{"compound": "MgHfGa₂", "space_group": "#123", "method": "DFT-r2SCAN", "bulk modulus [GPa]": 97}
{"compound": "CeNiAs", "space_group": "#194", "method": "DFT-PBEsol", "bulk modulus [GPa]": 116}
{"compound": "Mg₂CdSc₆Hg₃", "space_group": "#65", "method": "PET-OMat-S (machine-learned potential)", "bulk modulus [GPa]": 64}
{"compound": "ordered Ba₀.₂₅Sr₀.₇₅S", "space_group": "#123", "method": "DFT (LDA)", "bulk modulus [GPa]": 56}
{"compound": "ordered Sc₀.₂Al₀.₈N", "space_group": "#87", "method": "PET-MAD-S 1.6 (machine-learned potential)", "bulk modulus [GPa]": 240}
{"compound": "Hf₂MoCN₂", "space_group": "#44", "method": "SevenNet-l3i5 (machine-learned potential)", "bulk modulus [GPa]": 255}
{"compound": "In₄GaNSb₄", "space_group": "#160", "method": "DFT-PBEsol", "bulk modulus [GPa]": 48}
{"compound": "Hf₂NSe", "space_group": "#160", "method": "MACE-MPA-0 (machine-learned potential)", "bulk modulus [GPa]": 168}
{"compound": "TaHfRu₆", "space_group": "#123", "method": "PET-OMAD-S (machine-learned potential)", "bulk modulus [GPa]": 262}
{"compound": "In₃Sn₂GeSb₃", "space_group": "#146", "method": "SevenNet-l3i5 (machine-learned potential)", "bulk modulus [GPa]": 30}
{"compound": "WTaMoRu", "space_group": "P4mm", "method": "DFT-PBEsol", "bulk modulus [GPa]": 284}
{"compound": "TaAgGe₂", "space_group": "#129", "method": "DFT-PBEsol", "bulk modulus [GPa]": 148}